DFT results

Task: estimate the r²SCAN+rVV10 result for a surface Zn atom (bonded to 3 O, and to Cl of the adsorbate; 0.2 Å below the adsorbate-free surface's top heavy atom; one of 2 alike) beside reacted BCl3 (split into BCl2 (on O and Zn) and Cl (on Zn)) on pristine wurtzite ZnO(10-10) (coverage 0.75 per nm²) (remark: other products may be lower).
Answer: shortest bond length Zn-O 1.85 Å, longest bond length Zn-O 1.96 Å and bond length Zn-Cl (to the adsorbate) 2.53 Å